Calculated properties

| crystal | symmetry | case | method | remark | result |
|---|---|---|---|---|---|
| NaAgI2O6 | Pc | - | PBE+rVV10L | doubtful: it includes the strain energy of another functional's geometry | formation energy -0.70 eV per atom |
| NbN | I41md | +2% biaxial strain in the (100) plane, other dimensions held | PET-OMat-S (machine-learned potential) | - | energy relative to the unstrained cell 19.68 meV/atom; mean in-plane stress, positive in tension 13.58 GPa |
| HfW2VO8 | P-4m2 | on the lattice of HfTi2VO8 | GGA-PBEsol | - | density of states within about 0.4 eV of the Fermi level 0.420 states/eV per atom; spin polarisation near the Fermi level 8.75 %; largest spin moment on one atom 0.197 μB |
| monoclinic Al1 As2 In2 N1 | #8 | - | GGA-PBE | - | mean distance from the N site to its 4 nearest neighbours 2.178 Å |
| rhombohedral Al3 N7 Sc4 | #160 | - | r2SCAN meta-GGA | - | volume 10.1 Å³ per atom |
| layered alpha-lithium aluminate | - | under uniaxial strain of +1% in the [0001] direction | PBE+D3(BJ) | without LO-TO splitting | highest zone-center phonon frequency 734 cm⁻¹ |
| GeSi5 | P3m1 | +1% uniaxial strain along [0001] | PET-OMAD-S (machine-learned potential) | - | volume 20.5 Å³ per atom |
| orthorhombic In3 P1 Sb2 | #44 | under uniaxial strain of -1.5% in the [100] direction | GGA-PBEsol | - | energy relative to the unstrained cell 1.457 meV/atom; uniaxial stress, positive in tension -0.994 GPa |